Simulation summary

Q: What does DFT-PBEsol give for Sc2CoGa2Al10 (P4/mmm, tetragonal)?
A: The compression modulus is 93 GPa.

Q: What does DFT-r2SCAN give for Zn3Si2O7 (C2221, orthorhombic)?
A: The compression modulus is 103 GPa.

Q: What does r2SCAN+U give for Ni4VO4(PO4)F2 (P21, monoclinic)?
A: The compression modulus is 86 GPa.

Task: estimate the DFT-r2SCAN result for CsAu4Ga4 (I4/m).
Answer: compression modulus 68 GPa

Task: estimate the DFT-r2SCAN result for NiTeS (Pnma).
Answer: compression modulus 80 GPa

Q: What does DFT-r2SCAN give for ordered Ga1.25Al1.75O4 (R3m, rhombohedral)?
A: The compression modulus is 147 GPa.

Task: estimate the DFT-r2SCAN result for CuIn7Se10 (P1).
Answer: compression modulus 22 GPa

Task: estimate the DFT-r2SCAN result for Ta2O3 (R-3, rhombohedral).
Answer: compression modulus 164 GPa

Q: What does DFT-r2SCAN give for PtSnO4 (P21212, orthorhombic)?
A: The compression modulus is 201 GPa.

Task: estimate the DFT-r2SCAN result for Fe2ZnAl3 (C2).
Answer: compression modulus 119 GPa

Q: What does DFT-r2SCAN give for HfZr2N4 (Fd-3m, cubic)?
A: The compression modulus is 221 GPa.

Q: What does r2SCAN+rVV10 give for TaOI3 (C2/m, monoclinic)?
A: The compression modulus is 26 GPa.